Computed values

Within r²SCAN, Fe2RhAl3 [P4/mmm] is found to have a volume per atom of 12.8 Å^3/atom. Within r²SCAN shifted to the HSE06 gap, K2CrO3(SO4) [P2_1/c] is found to have a direct-transition absorption onset at α = 1 × 10⁴ cm⁻¹ of 4.07 eV, a theoretical energy difference ΔE (absorption onset minus band gap) of 0.04 eV, a direct-transition absorption onset at α = 10 × 10⁴ cm⁻¹ of 4.55 eV, an α_dir(589 nm) of 0.00 per μm and a photovoltaic efficiency limit of a 0.5 μm film from direct optical transitions of 0.0 %. Within r²SCAN, Ca5PuN4 [C2/m] is found to have a density-of-states mass of conduction electrons of 6.3 m_e, an electron effective density of states (Nc) at 300 K of 4e+20 per cm³, a spacing of the two lowest conduction bands in the spin channel of the CBM of 0.23 eV, a m_h* of 1.6 m_e, a density-of-states mass m_d* for holes of 3.9 m_e and an effective density of states at the valence band edge at 300 K of 1.9e+20 per cm³. Within r²SCAN+rVV10 shifted to the HSE06 gap, AcSeCl [Pnma] is found to have a refractive index n_a at 589 nm of 2.45, a refractive index at 589 nm for light polarized along b of 2.47 and a RI at 589 nm (along c) of 2.39. C14H26Cu2N4O10 [P-1] was studied in r²SCAN+rVV10, where its nearest-neighbour H–O distance equals 0.98 Å, its nearest-neighbour N–H distance equals 1.02 Å, its nearest-neighbour H–C distance equals 1.08 Å, its nearest-neighbour C–O distance equals 1.24 Å, its nearest-neighbour C–C distance equals 1.39 Å and its nearest-neighbour Cu–O distance equals 1.99 Å. Within r²SCAN+rVV10, KMgAlCl6 [P-31c] is found to have a volume per atom of 25.6 Å^3/atom. Within r²SCAN, AcAl2 [P6/mmm] is found to have a nearest-neighbour Al–Al distance of 2.61 Å and a nearest-neighbour Ac–Al distance of 3.53 Å. Zr5SnSb3 [P6_3/mcm] was studied in r²SCAN, where its width of the photon-energy range with hyperbolic dispersion equals 0.00 eV and its mean imaginary part of the interband dielectric function from 800 to 2500 nm equals 41.